First-principles data

r²SCAN+rVV10 gives Fe4Se3Br2 (P4, No. 75) a ρ_calc of 4.88 g/cm^3, an energy relative to competing phases of 93 meV atom⁻¹ and a crystal binding energy relative to isolated atoms of 3.81 eV atom⁻¹.

r²SCAN gives PtBe5 (F-43m, No. 216) an E_form of -0.48 eV atom⁻¹.

r²SCAN with spin-orbit coupling gives KSnSb (P6_3mc, No. 186) a r2SCAN spin splitting at the valence band maximum of 118 meV, a Rashba spin-orbit coupling strength at the top of the valence band in r2SCAN of 1.69 eV Å, a fraction of the valence-band-edge spin texture along a single axis (r2SCAN) of 50 %, a r²SCAN spin-splitting energy ΔE at the CBM of 17 meV and a r²SCAN conduction-band-edge Rashba constant of 0.91 eV Å.

r²SCAN gives Sr3Au8Sn3 (Immm, No. 71) a total magnetic moment per atom of 0.00 Bohr magnetons per atom.

r²SCAN+rVV10 gives alpha-VO(SO4) a ρ_calc of 3.62 g/cm^3, an energy relative to competing phases of 11 meV atom⁻¹ and a crystal binding energy relative to isolated atoms of 5.14 eV atom⁻¹. In the lab, it shows a density of 3.36 g/cm³ (α, powder, X-ray density).

r²SCAN gives B8 BaO a ρ_calc of 6.19 g/cm^3, an energy relative to competing phases of 15 meV atom⁻¹ and a crystal binding energy relative to isolated atoms of 5.17 eV atom⁻¹. In the lab, BaO (Fm-3m) shows a cohesive energy of 235 kcal/mol (six-coordinate structure). In the lab, BaO (halite type, Fm-3m) shows a density of 6.02 g/cm³.

r²SCAN gives Sc4In2TeO12 (P1, No. 1) a rigidity modulus of 76 GPa and a modulus of elasticity in tension of 200 GPa.

GGA-PBE predicts that beta-PbO2 (P42/mnm) has an E_form of -0.79 eV atom⁻¹. In the lab, it shows a formation enthalpy of -277.4 kJ/mol (plattnerite, 298.15 K).